Calculations on a surface Cu atom (bonded to 9 Cu, and to C of the adsorbate; 0.1 Å above the adsorbate-free surface's top heavy atom) beside intact adsorbed CF3 on pristine copper (111) substrate (coverage = 1.14/nm2) with r2SCAN on r2SCAN+rVV10 geometries yield a Bader charge on Cu in the ground state of 0.10 e and a Bader charge of Cu with the core hole (hole charge included) of 0.59 e.